Simulation summary

| Crystal | Space group | Functional | Result |
|---|---|---|---|
| Bi2InNbO7 | Imma | r2SCAN + SOC | valence-band spin splitting 0.00 meV; valence-band spin-splitting constant 0.00 eV Å; spin-splitting energy ΔE (CB) 0.00 meV; k-linear conduction-band spin-splitting coefficient 0.00 eV Å |
| rubidium calcium carbonate fluoride | P-6m2 | r2SCAN + SOC | valence-band spin splitting 0.00 meV; spin-splitting energy ΔE (CB) 0.00 meV |
| Zn2P4O12·8H2O | P-1 | r2SCAN + SOC | valence-band spin splitting 0.00 meV; valence-band spin-splitting constant 0.00 eV Å; spin-splitting energy ΔE (CB) 0.00 meV; k-linear conduction-band spin-splitting coefficient 0.00 eV Å |
| K2TeF6 | P42/mnm | r2SCAN + SOC | valence-band spin splitting 0.00 meV; valence-band spin-splitting constant 0.00 eV Å; spin-splitting energy ΔE (CB) 0.00 meV; k-linear conduction-band spin-splitting coefficient 0.00 eV Å |
| BaThV2O8 | P-3m1 | r2SCAN + SOC | valence-band spin splitting 0.00 meV; valence-band spin-splitting constant 0.00 eV Å; spin-splitting energy ΔE (CB) 0.00 meV; k-linear conduction-band spin-splitting coefficient 0.00 eV Å |
| Ca3Rh2(SeO3)6 | R-3c | r2SCAN + SOC | valence-band spin splitting 0.00 meV; valence-band spin-splitting constant 0.00 eV Å; spin-splitting energy ΔE (CB) 0.00 meV; k-linear conduction-band spin-splitting coefficient 0.00 eV Å |
| cesium dodecachlorododecaborate | Fm-3 | r2SCAN + SOC | valence-band spin splitting 0.00 meV; valence-band spin-splitting constant 0.00 eV Å; spin-splitting energy ΔE (CB) 0.00 meV; k-linear conduction-band spin-splitting coefficient 0.00 eV Å |
| Cs4Mg3CdF12 | R-3m | r2SCAN + SOC | valence-band spin splitting 0.00 meV; valence-band spin-splitting constant 0.00 eV Å; spin-splitting energy ΔE (CB) 0.00 meV; k-linear conduction-band spin-splitting coefficient 0.00 eV Å |
| CsK2BiCl6 | C2/c | r2SCAN + SOC | valence-band spin splitting 0.00 meV; valence-band spin-splitting constant 0.00 eV Å; spin-splitting energy ΔE (CB) 0.00 meV; k-linear conduction-band spin-splitting coefficient 0.00 eV Å |
| BaAu2GeS4 | C2221 | r2SCAN + SOC | valence-band spin splitting 0.00 meV; valence-band spin-splitting constant 0.20 eV Å; spin-splitting energy ΔE (CB) 7 meV; k-linear conduction-band spin-splitting coefficient 0.28 eV Å |
| K2NaCaBr5 | Cmc21 | r2SCAN + SOC | valence-band spin splitting 14 meV; valence-band spin-splitting constant 0.19 eV Å; spin-splitting energy ΔE (CB) 0.00 meV |
| CsSb(AsO4)2 | P-3 | r2SCAN + SOC | valence-band spin splitting 0.00 meV; valence-band spin-splitting constant 0.00 eV Å; spin-splitting energy ΔE (CB) 0.00 meV; k-linear conduction-band spin-splitting coefficient 0.00 eV Å |
| RbHgRhCl6 | P312 | r2SCAN + SOC | valence-band spin splitting 11 meV; valence-band spin-splitting constant 0.07 eV Å; spin-splitting energy ΔE (CB) 3 meV |
| kieserite (MgSO4·H2O) | - | r2SCAN + SOC | valence-band spin splitting 0.00 meV; valence-band spin-splitting constant 0.00 eV Å; spin-splitting energy ΔE (CB) 0.00 meV; k-linear conduction-band spin-splitting coefficient 0.00 eV Å |
| AlH2P3O10·2H2O | P2/c | r2SCAN + SOC | valence-band spin splitting 0.00 meV; valence-band spin-splitting constant 0.00 eV Å; spin-splitting energy ΔE (CB) 0.00 meV; k-linear conduction-band spin-splitting coefficient 0.00 eV Å |
| CaN2F2 | C2/m | r2SCAN + SOC | valence-band spin splitting 0.00 meV; valence-band spin-splitting constant 0.00 eV Å; spin-splitting energy ΔE (CB) 0.00 meV; k-linear conduction-band spin-splitting coefficient 0.00 eV Å |
| BaNi2S4 | P21/m | r2SCAN + SOC | valence-band spin splitting 0.00 meV; valence-band spin-splitting constant 0.00 eV Å; spin-splitting energy ΔE (CB) 0.00 meV; k-linear conduction-band spin-splitting coefficient 0.00 eV Å |
| C18H20N4O6 | P-1 | r2SCAN + SOC | valence-band spin splitting 0.00 meV; valence-band spin-splitting constant 0.00 eV Å; spin-splitting energy ΔE (CB) 0.00 meV; k-linear conduction-band spin-splitting coefficient 0.00 eV Å |
| Bi2MgS4 | Fd-3m | r2SCAN + SOC | valence-band spin splitting 0.00 meV; valence-band spin-splitting constant 0.00 eV Å; spin-splitting energy ΔE (CB) 0.00 meV; k-linear conduction-band spin-splitting coefficient 0.00 eV Å |
| RbPbAuS2 | Cmme | r2SCAN + SOC | valence-band spin splitting 0.00 meV; valence-band spin-splitting constant 0.00 eV Å; spin-splitting energy ΔE (CB) 0.00 meV; k-linear conduction-band spin-splitting coefficient 0.00 eV Å |
| C4H5BrN2S | Pca21 | r2SCAN + SOC | valence-band spin splitting 15 meV; valence-band spin-splitting constant 0.12 eV Å; spin-splitting energy ΔE (CB) 1 meV |
| CdB2O2(OH)4 | C2/c | r2SCAN + SOC | valence-band spin splitting 0.00 meV; valence-band spin-splitting constant 0.00 eV Å; spin-splitting energy ΔE (CB) 0.00 meV; k-linear conduction-band spin-splitting coefficient 0.00 eV Å |
| PbSn2GeTe4 | P2/m | r2SCAN + SOC | valence-band spin splitting 0.00 meV; valence-band spin-splitting constant 0.00 eV Å; spin-splitting energy ΔE (CB) 0.00 meV; k-linear conduction-band spin-splitting coefficient 0.00 eV Å |
| BaSn2O3 | Pca21 | r2SCAN + SOC | valence-band spin splitting 2 meV; spin-splitting energy ΔE (CB) 21 meV |
| SrAg2GeS4 | I222 | r2SCAN + SOC | valence-band spin splitting 0.00 meV; valence-band spin-splitting constant 0.06 eV Å; spin-splitting energy ΔE (CB) 0.00 meV |
| K2HgTiS4 | I-4 | r2SCAN + SOC | valence-band spin splitting 26 meV; spin-splitting energy ΔE (CB) 0.00 meV |
| C5H10N2O | Cc | r2SCAN + SOC | valence-band spin splitting 0.00 meV; spin-splitting energy ΔE (CB) 0.00 meV |
| Ca2SnGeSe4 | P2/m | r2SCAN + SOC | valence-band spin splitting 0.00 meV; valence-band spin-splitting constant 0.00 eV Å; spin-splitting energy ΔE (CB) 0.00 meV; k-linear conduction-band spin-splitting coefficient 0.00 eV Å |
| Rb3BiO3 | P213 | r2SCAN + SOC | valence-band spin splitting 3 meV; spin-splitting energy ΔE (CB) 3 meV |
| Ba3B6O11(OH)2 | Pc | r2SCAN + SOC | valence-band spin splitting 0.00 meV; spin-splitting energy ΔE (CB) 0.00 meV |
| Cd4Te3Se | Pmm2 | r2SCAN + SOC | valence-band spin splitting 0.00 meV; valence-band spin-splitting constant 0.05 eV Å; spin-splitting energy ΔE (CB) 0.00 meV |
| Ce3CrN6 | Cmc21 | r2SCAN + SOC | valence-band spin splitting 13 meV; spin-splitting energy ΔE (CB) 29 meV |